## InGaAl4P2Sb4 [Cm]
GW (G0W0 from HSE06) results
calculated bandgap: 1.59 eV

## Cr3N2, (0001) film, about 7 Å thick, with P for the outermost N
GGA-PBEsol results
calculated bandgap: 0.00 eV